DFT-PBEsol gives the band of the bend of OH bonded to Si (the higher in wavenumber of 2 such; one mode per cell) at the reacting site before the step O-Ru(EtCp)* + N2H4 → O-Ru(NHNH2)* + EtCpH (earlier: Ru(EtCp)(dmpd) binds at O-H and loses dmpd as Hdmpd; dmpd = 2,4-dimethylpentadienyl) on α-cristobalite SiO2(101) with 4.9 single silanols per nm² (1.6 nm² cell) (remark: not checked against measurements; another conformer than in r2SCAN+rVV10; rough, from few k-points) an in-plane IR intensity per cell (x + y) of 20 km/mol. DFT-PBEsol gives the band of the C-C stretch of CH bonded to two C and Hf (mixed with the rock of CH3 bonded to N; the lower in wavenumber of 2 such; one mode per cell) at the reacting site after the step HfCp(NMe2)3 → Hf(C5H5)(NMe2)2* + NMe2* on bare p(2x2) Si(100) slab with buckled Si–Si dimers (cell covering 1.2 square nanometres) (remark: not checked against measurements; the product may have lower forms) an I$_{IR}$ per cell (E ⊥ surface) of 0.2 km/mol.